PET-OMat-S (machine-learned potential) predicts that Au₄HfV (P4/mmm) has a bulk modulus of 138 GPa.
DFT-r2SCAN predicts that the NNi₂Si₂Sr (100) surface (I4/mmm) (t_film = 9.5 Å) has a mean distance to the nearest neighbour of 2.045 Å, a distance between the film's outermost nuclei of 7.842 Å and a shortest distance between two atoms of 1.693 Å.